{"formula": "gaseous TaO(NEtMe)3", "xc": "PBE0-D3(BJ)", "Ta-O distance (centre to ligand) [Å]": 1.723, "Ta-N distance (centre to ligand) [Å]": 1.987, "intrinsic atomic orbital charge on the central Ta [e]": 1.54, "Bader charge on the central Ta [e]": 2.63}
{"formula": "gaseous Ta(OEt)⁺", "case": "quartet, cation of: ethoxotantalum", "xc": "ωB97X-D3(BJ)", "remark": "a ground state's spin is unsure", "Ta-O distance [Å]": 1.764}
{"formula": "gaseous Ta(OH)4", "case": "name: tetrahydroxotantalum", "xc": "ωB97X-D3(BJ)", "Ta-O distance (center to ligand) [Å]": 1.916, "smallest O-Ta-O angle [degrees]": 94, "largest O-Ta-O angle [degrees]": 140}
{"formula": "gaseous Ta(OH)2", "case": "name: dihydroxotantalum", "xc": "ωB97X-D3(BJ)", "remark": "a ground state's spin is unsure", "Ta-O distance (center to ligand) [Å]": 1.874, "O-Ta-O angle [degrees]": 180}
{"formula": "the second transition state in the aqueous cleavage of the Ta-O bond of TaO(OH)2-OTaO(OH)2 (a cluster model of Ta2O5) by H2O2 (keeping its O-O bond)", "case": "3 further explicit waters, etchant at 1 mol/L, a path on which the metal first binds the new group; at this point: H transfer", "xc": "B3LYP-D4/C-PCM", "Ta-O distance (bond to the leaving group) [Å]": 1.911, "magnitude of the imaginary frequency [cm-1]": 593}
{"formula": "TS1 structure on the aqueous-phase pathway for Ta–O scission of TaO(OH)2-OTaO(OH)2 (a molecular model of Ta2O5) by the HF2⁻ anion", "case": "3 further explicit waters, etchant at 1 mol/L, a path on which the metal first binds the new group; at this point: Ta-F forms and H transfer", "xc": "B3LYP-D4/C-PCM", "Ta-O distance (bond to the leaving group) [Å]": 1.926, "magnitude of the imaginary frequency [cm-1]": 52, "Ta-F distance (forming bond) [Å]": 3.062, "angle between the forming bond and the bond to the leaving group [degrees]": 82}
{"formula": "gaseous TaO⁻", "case": "triplet, anion of: tantalum monoxide", "xc": "ωB97X-D3(BJ)", "Ta-O distance [Å]": 1.732}
{"formula": "third intermediate in the aqueous cleavage of the Ta-O bond of TaO(OH)2-OTaO(OH)2 (a cluster model of Ta2O5) by two HF", "case": "3 further explicit waters, etchant at 1 mol/L, its parts already together, a path on which the metal first binds the new group; at this point: with the bond whole and a new group other than water on the metal", "xc": "B3LYP-D4/C-PCM", "Ta-O distance (bond to the leaving group) [Å]": 1.919}